DFT results

compound & symmetry & case & functional & remark & result \\
\hline
LaAcAl2O6 & Fm-3m & temperature: 300 & DFT (r2SCAN) & - & lattice thermal conductivity in its best direction at 300 K by the Boltzmann equation in r2SCAN 8.87 W/(m K); mean lattice thermal conductivity with one isotope of each element at 300 K by the Boltzmann equation in r2SCAN 8.87 W/(m K); share of the heat-carrying phonons' scattering that is by four-phonon collisions at 300 K by the Boltzmann equation in r2SCAN 16.0 %; free path beyond which half of the heat is carried at 300 K by the Boltzmann equation in r2SCAN 4.4 nm; lattice thermal conductivity along a at 300 K by the Boltzmann equation in r2SCAN 8.87 W/(m K); lattice thermal conductivity along b at 300 K by the Boltzmann equation in r2SCAN 8.87 W/(m K) \\
Na3CN5 & Pm-3m, cubic & - & SCAN & - & volume 13.4 Å³ per atom \\
Al7ZnSc3Ge(20-1) surface & P-1, triclinic & - & DFT (r2SCAN) & - & surface energy 1.21 J/m² \\
CuHfSi & I4/mmm, tetragonal & - & DFT (r2SCAN) & - & net moment 0.00 μB per atom \\
Zr3N12Te4 & P4/nbm, tetragonal & no spin & DFT (r2SCAN) & - & shear modulus 70.1 GPa; Young's modulus 183 GPa \\
RhFeLa2O6 & P21/c, monoclinic & - & r2SCAN+U & - & volume 12.3 Å³ per atom \\
SnCd3Na2O6 & Fddd, orthorhombic & - & hybrid DFT (HSE06) & - & energy of formation -1.36 eV per atom \\
BaSrLa4Be2O10 & P21 & - & DFT (r2SCAN) & - & bulk modulus 127 GPa \\
barium aluminum tantalate (Ba2AlTaO6) & Fm-3m, cubic & temperature: 300 & DFT (r2SCAN) & - & lattice thermal conductivity along c at 300 K by the Boltzmann equation in r2SCAN 8.93 W/(m K) \\
Lu2Zr4O11 & Cm & - & hybrid DFT (HSE06) & - & calculated least direct gap 5.72 eV \\
Zn6Ge5SiAs12 & I-4, tetragonal & - & hybrid DFT (HSE06) & - & calculated band gap 0.96 eV \\
BiPb2 & P-3m1, trigonal & - & DFT (r2SCAN) & - & volume 31.3 Å³ per atom \\
Cd2PtPd & P4/mmm, tetragonal & - & DFT (r2SCAN) & - & density 12.89 g/cm³; energy above competing phases 3 meV/atom; cohesive energy 3.41 eV/atom; states at Fermi level 0.23 per eV per atom \\
Al3ScO6 & Cm, monoclinic & - & DFT (r2SCAN) & - & bulk modulus 184 GPa \\
YCa2S3 & P-3m1, trigonal & - & r2SCAN+rVV10 & - & bulk modulus 75 GPa \\
Ga2ZnSiN4 & I-42m, tetragonal & - & r2SCAN+rVV10 & - & energy of formation -0.86 eV per atom \\
IrCoSb6 & C2/m, monoclinic & temperature: 300, grain: 50 & Boltzmann equation in the hybrid HSE06 & - & mean width of the phonons, as a share of their frequency, at 300 K by the Boltzmann equation in HSE06 0.25 %; share of the lattice thermal conductivity that is tunnelling between modes at 300 K by the Boltzmann equation in HSE06 0.45 % \\
SnCaTe2 & R-3m, rhombohedral & - & r2SCAN+rVV10 & - & density 5.31 g/cm³; cohesive energy 3.72 eV/atom \\
InGe2P & Pmn21, orthorhombic & - & r2SCAN+rVV10 & - & net moment 0.00 μB per atom \\
Nb7Ti2O9 & P4/mmm, tetragonal & - & Meep, on r2SCAN+U & - & wire grid's extinction ratio at 365 nm 21.5 dB; wire grid's transmittance at 365 nm 64 % \\
LuNa2S2 & P-3m1, trigonal & - & r2SCAN+rVV10 & - & bulk modulus 29 GPa \\
Hf3Ca2O8 & C2/m, monoclinic & - & PBE0 & - & static permittivity 14.0 \\
Mg3NiO4 & I4/mmm & - & r2SCAN+U+rVV10 & - & shear modulus 131 GPa; Young's modulus 316 GPa \\
MoAlF6 & R-3, rhombohedral & - & r2SCAN+U+rVV10 & - & volume 11.8 Å³ per atom \\
R-13 (CClF3) & R3m, rhombohedral & (40-41)-oriented surface & r2SCAN+rVV10 & - & surface energy 0.09 J/m² \\
K2SiS4 & P-1, triclinic & - & DFT (r2SCAN) & - & bulk modulus 15 GPa \\
AlIn2O2 & P-3m1, trigonal & - & DFT (r2SCAN) & - & net moment 0.00 μB per atom \\
NOB2F7 & P1, triclinic & - & r2SCAN+rVV10 & - & energy of formation -2.41 eV per atom \\
WVO4 & P-1, triclinic & - & r2SCAN+U & - & volume 10.9 Å³ per atom \\
Al3BS6 & Pc & (110) surface & DFT (r2SCAN) & may be polar & surface energy 0.48 J/m² \\
Ga2SiS & R3m, rhombohedral & - & DFT (r2SCAN) & - & shear modulus 31 GPa; Young's modulus 81 GPa \\
ZnZr2Mg6 & I4/mmm, tetragonal & spin-orbit: if heavy & DFT (r2SCAN) & - & logarithmic mean energy of the phonons that couple in r2SCAN, with any correction for spin-orbit coupling 11.8 meV; London penetration depth without defects in r2SCAN, with any correction for spin-orbit coupling 60 nm; coherence length without defects in r2SCAN, with any correction for spin-orbit coupling 338 nm; spread of the superconducting gap over the Fermi surface in r2SCAN, with any correction for spin-orbit coupling 81 %; product of λ and the phonons' mean square energy in r2SCAN, with any correction for spin-orbit coupling 145 meV² \\